Compound & Space group & Functional & Result \\
\hline
tetragonal YMnB & P4/nmm, tetragonal & r2SCAN+rVV10 & mean Bader basin volume (Y) 21.8 Å³; mean Bader basin volume (Mn) 10.9 Å³; mean Bader basin volume (B) 16.9 Å³ \\
tetragonal CeCoGe3 & I4mm, tetragonal & r2SCAN & largest spin moment within a sphere 0.88 μB \\
monoclinic KBr2Cl & Cm, monoclinic & r2SCAN+rVV10 shifted to the HSE06 gap & refractive index at 589 nm (at 45° from c) 1.61; refractive index at 589 nm (along b) 1.64; refractive index at 589 nm (at 37° from a) 2.84 \\
monoclinic C9H13NO4 & P21, monoclinic & r2SCAN+rVV10 & volume 9.0 Å³ per atom \\